{"formula": "reaction Al(C2H5)(acac)* → Al(acac)* + C2H5* on Al-terminated Ni2Al3(10-11)", "case": "acac: acetylacetonate", "xc": "RPBE//rev-vdW-DF2", "remark": "this method puts whole depositions too far uphill", "energy of reaction with all species adsorbed separately [eV]": 0.46}
{"formula": "surface reaction cyclo[C(CH)CHCHCHCH](a) → CHCHCHCHCCH(a) on the Ir(100) facet", "xc": "rev-vdW-DF2", "remark": "not checked against measurements", "energy of reaction with all species adsorbed separately [eV]": -0.37}
{"formula": "dissociation of adsorbed NH2 into adsorbed NH and H on Rh(100)", "xc": "rev-vdW-DF2", "remark": "not checked against measurements", "energy of reaction with all species adsorbed separately [eV]": -0.17}